Pb5Si3 (No. 6) by PBEsol (remark: without LO-TO splitting) => highest optical phonon frequency at Γ 292 cm-1